Computed values

r²SCAN predicts that AuCuSi2Ti2 (Pmc21, #26) has a magnetic moment per atom of 0.00 Bohr magnetons per atom.